DFT results

r2SCAN+rVV10, harmonic gives RaAg2GeS4 (space group I222) (element: Ge) a 1D u_rms(Ge) at 298 K (r2SCAN+rVV10) of 0.1016 Å.